DFT results

r²SCAN gives the (001) facet of B1 potassium chloride (slab thickness = 18.7 Å) a conduction band minimum below the vacuum level of 0.71 eV. In experiments on KCl (Fm-3m), the electron affinity is 0.4 eV.

LDA predicts that the (10-10) facet of ZnMgSe2 (P63mc, no. 186) (slab thickness = 7.2 Å) has a conduction band minimum below the vacuum level of 4.06 eV.

LDA predicts that an ultrathin sheet of In6Se5S (Cm, no. 8) (2L) (remark: doubtful) has a conduction band minimum below the vacuum level of 4.85 eV.

LDA gives the (100) surface of Cd3STe2 (I-4m2) (9.1 Å film) a conduction band minimum below the vacuum level of 4.52 eV.

LDA predicts that an ultrathin sheet of SnGeSSe (Pmc21, no. 26) (4L) (remark: doubtful) has a conduction band minimum below the vacuum level of 4.46 eV.

optB88-vdW predicts that the (010) surface of Al2O3 (Pbcn) (9.6 Å film) has a conduction band minimum below the vacuum level of 4.20 eV. As measured, Al2O3 (phase not stated) has an electron affinity of 1.92 eV.

HSE06 predicts that an ultrathin sheet of GST124 (R3m, no. 160) (2L) (remark: doubtful) has a conduction band minimum below the vacuum level of 4.08 eV.

GGA-PBEsol gives the (11-20) surface of Na2TaNbO6 (R-3) (5.5 Å film) a conduction band minimum below the vacuum level of 2.56 eV.

revPBE+D3 predicts that an ultrathin sheet of indium sulfide (R-3m, no. 166) (2L) has a conduction band minimum below the vacuum level of 5.62 eV.

GGA-PBEsol gives the (11-20) facet of HgCdTe2 (P3m1, no. 156) (slab thickness = 9.2 Å) a conduction band minimum below the vacuum level of 4.05 eV.

r2SCAN+D3(BJ) gives a sheet of Sn2SSe3 (P21/m) (2 layers) a conduction band minimum below the vacuum level of 5.21 eV.

PBE+D3(BJ) predicts that an ultrathin sheet of Sb2Se2Te (R-3m, no. 166) (1L nanosheet) has a conduction band minimum below the vacuum level of 4.59 eV.

r2SCAN+rVV10 predicts that an ultrathin sheet of 2H-WSSe (3L) (remark: doubtful) has a conduction band minimum below the vacuum level of 5.34 eV.

WC predicts that the (110) surface of rock-salt PbSe (Fm-3m) (8.8 Å film) has a conduction band minimum below the vacuum level of 3.48 eV. In experiments on PbSe (Fm-3m), the electron affinity is 4.2 eV.

PBE0@PBE predicts that the (101) facet of tetragonal platinum(II) sulfide (slab thickness = 12.2 Å) has a conduction band minimum below the vacuum level of 4.58 eV.

GGA-PBEsol gives the (110) facet of InSr2PO6 (Fm-3m, no. 225) (slab thickness = 5.4 Å) a conduction band minimum below the vacuum level of 2.74 eV.